First-principles data

| Crystal | Space group | Case | Method | Remark | Result |
|---|---|---|---|---|---|
| Mg2Cr2O7 | #12 | - | r²SCAN | - | cell volume per atom 12 A^3/atom |
| Ba2CaBiO6 | #148 | Na_Ca center, 1 in 4 | r²SCAN+SOC | - | electronic density of states near the Fermi level (within about 0.4 eV) 0.906 states/eV per atom |
| Cs2PtF4Cl2 | #139 | - | PET-MAD-S 1.6+D3(BJ) (machine-learned potential) | - | cell volume per atom 22 A^3/atom |
| Cs2RbFeF6 | Fm-3m | (110) surface, 13.0 Å film | LDA | - | electron affinity χ 4.0 eV |
| FeCo3Ge | #63 | (001) surface, 7.9 Å film | MS-B86bl | doubtful: it includes the strain energy of another functional's geometry | surface energy σ 2.1 J/m^2 |
| CsCdTlCl6 | #149 | (11-20) surface, 6.8 Å film | HSE06 | - | surface energy σ 0.1 J/m^2 |
| MnP-type PtSi | - | Nb_Si center, 1 in 16 | rev-vdW-DF2 | - | electronic density of states near the Fermi level (within about 0.4 eV) 0.302 states/eV per atom |
| IrSbAs | - | (001) film, about 9 Å thick (on the ordered crystal's own axes), with Bi for the outermost As | mBEEF | - | electronic density of states near the Fermi level (within about 0.2 eV) 0.482 states/eV per atom |